Crystal; Space group; Functional; Remark; Result
NaV5Se8; Cm; r²SCAN; -; heat of formation -1.03 eV/atom
La3Mg4Y; P4/mmm; r²SCAN; -; "real dielectric function ε1(633 nm) -9.1; imaginary dielectric function ε2(633 nm) 18"
KLiZn2Cl6; C2/c; r2SCAN+rVV10; -; valence-band separation Ev1 − Ev2 0.00 eV
Al3CrFe6; P2_1/m; r²SCAN; -; maximum spin moment within an atomic sphere 2.87 μB
Ga6MgPt; C2/m; r²SCAN; -; "unscreened plasma frequency 5.89 eV; RMS Fermi velocity 8.63 ×10⁵ m/s; ρλ 12.9 ×10⁻¹⁶ Ω m²; ħω_p,min 5.48 eV; largest principal plasma frequency 6.48 eV; resistivity–mean free path product along the best axis 10.7 ×10⁻¹⁶ Ω m²"
KNdP4O12; P21; r²SCAN; -; heat of formation -2.65 eV/atom
Ca6HI2N3; P-3m1; HSE; -; "calculated smallest direct gap 3.33 eV; calculated band gap with SOC 2.87 eV; calculated SOC-corrected minimum direct gap 3.31 eV"
Na2S4TiU; P2/m; HSE; -; calculated smallest direct gap 1.20 eV
TlV5Se8; Cm; r²SCAN; -; "hole effective mass at 3° from the c* axis 1.9 mₑ; hole mass along the b-axis 5.2 mₑ; mh at 3° to [100] 5.2 mₑ"
GaInO3; R-3; r²SCAN; -; "number of electrons in occupied 5s states per In atom 0.5; mean energy of the filled indium 5s states measured from the valence band edge -4.51 eV; number of electrons in occupied 5p states per In atom 0.7; mean energy of the filled indium 5p states measured from the valence band edge -2.87 eV; number of electrons in occupied 4s states per Ga atom 0.5; mean energy of the filled gallium 4s states measured from the valence band edge -5.23 eV"
V2GeC; P63/mmc; r²SCAN; metallic, and in good metals electrons carry most of the heat; "electronic heat conductivity λe at 300 K by the Wiedemann–Franz–Lorenz law 25 W/mK; K/G 1.82; longitudinal sound velocity 7.17 km s⁻¹; vt 4.04 km s⁻¹; average sound velocity 4.49 km s⁻¹; Debye temperature θD 589 K; κph,min 1.6 W/mK"
FeSe4V2; Cm; r²SCAN; -; total magnetic moment per atom 0.00 μB per atom